{"compound": "gaseous HfCl2(NH3)", "system": "name: amminedichlorohafnium", "method": "ωB97M-V//ωB97X-D3(BJ)", "remark": "spin-contaminated", "change in the anion's energy on relaxing from the neutral's geometry (the anion is in loosely held pieces) [eV]": -0.09}
{"compound": "gaseous MoCl(NCMe)", "system": "name: (acetonitrile)chloromolybdenum", "method": "ωB97M-V//ωB97X-D3(BJ)", "remark": "a ground state's spin is unsure", "change in the anion's energy on relaxing from the neutral's geometry (the anion is rearranged) [eV]": -1.15}